Calculated properties

ZrHf2C3 (Immm) (on the lattice of ZrTa2C3) was studied in DFT-PBEsol, where its ⟨dNN⟩ equals 2.247 Å and its avg. NN distance at the Hf site (6 neighbors) equals 2.251 Å.
Within MACE-MPA-0 (machine-learned potential), BaGaSnH (#156) (lattice fixed to that of SrGaSnH) is found to have a softest optical mode frequency at q = 0 (negative if unstable) of 108.2 1/cm.